First-principles data

Formula	Space group	System	Functional	Remark	Result
half-Heusler MgCuSb	-	cell and coordinates from the r²SCAN meta-GGA	HSE06	-	ballistic conductance per unit area across the (001) plane 0.111 ×10¹⁵ S/m²; ballistic conductance per unit area across the (110) plane 0.114 ×10¹⁵ S/m²; ballistic conductance per unit area across the (111) plane 0.115 ×10¹⁵ S/m²
Zr2Ga3	Fdd2, no. 43	at the r2SCAN equilibrium geometry, lattice constants ordered c < a < b	PBEsol	-	ballistic conductance per unit area across the (001) plane 0.486 ×10¹⁵ S/m²; ballistic conductance per unit area across the (100) plane 0.337 ×10¹⁵ S/m²; ballistic conductance per unit area across the (010) plane 0.308 ×10¹⁵ S/m²; ballistic conductance per unit area across the (110) plane 0.335 ×10¹⁵ S/m²; ballistic conductance per unit area across the (101) plane 0.450 ×10¹⁵ S/m²; ballistic conductance per unit area across the (011) plane 0.465 ×10¹⁵ S/m²
L12 TiRh3	-	cell and coordinates from the r²SCAN meta-GGA	LAK	-	ballistic conductance per unit area across the (001) plane 1.03 ×10¹⁵ S/m²; ballistic conductance per unit area across the (110) plane 1.02 ×10¹⁵ S/m²; ballistic conductance per unit area across the (111) plane 1.05 ×10¹⁵ S/m²
L10 TiGa	-	cell and coordinates from the r²SCAN meta-GGA	r2SCAN + spin-orbit coupling	-	ballistic conductance per unit area across the (001) plane 0.612 ×10¹⁵ S/m²; ballistic conductance per unit area across the (100) plane 0.763 ×10¹⁵ S/m²; ballistic conductance per unit area across the (110) plane 0.830 ×10¹⁵ S/m²; ballistic conductance per unit area across the (101) plane 0.745 ×10¹⁵ S/m²; ballistic conductance per unit area across the (111) plane 0.815 ×10¹⁵ S/m²
titanium diantimonide	I4/mcm, no. 140	cell and coordinates from the r²SCAN meta-GGA	r2SCAN + spin-orbit coupling	-	ballistic conductance per unit area across the (001) plane 0.113 ×10¹⁵ S/m²; ballistic conductance per unit area across the (100) plane 0.0953 ×10¹⁵ S/m²; ballistic conductance per unit area across the (110) plane 0.0950 ×10¹⁵ S/m²; ballistic conductance per unit area across the (101) plane 0.109 ×10¹⁵ S/m²; ballistic conductance per unit area across the (111) plane 0.108 ×10¹⁵ S/m²
Heusler LuCu2In	-	-	TASK	not checked against measurements	ballistic conductance per unit area across the (001) plane 0.521 ×10¹⁵ S/m²; ballistic conductance per unit area across the (110) plane 0.529 ×10¹⁵ S/m²; ballistic conductance per unit area across the (111) plane 0.566 ×10¹⁵ S/m²; average Sharvin conductance per unit area over all plane orientations 0.540 ×10¹⁵ S/m²
elemental sodium	P63/mmc, no. 194	cell and coordinates from the r²SCAN meta-GGA	LAK	-	ballistic conductance per unit area across the (0001) plane 0.526 ×10¹⁵ S/m²; ballistic conductance per unit area across the (10-10) plane 0.525 ×10¹⁵ S/m²; ballistic conductance per unit area across the (11-20) plane 0.525 ×10¹⁵ S/m²; ballistic conductance per unit area across the (10-11) plane 0.524 ×10¹⁵ S/m²
AuAl	P21/m, no. 11	-	LAK	not checked against measurements	ballistic conductance per unit area across the (111) plane 0.539 ×10¹⁵ S/m²; average Sharvin conductance per unit area over all plane orientations 0.550 ×10¹⁵ S/m²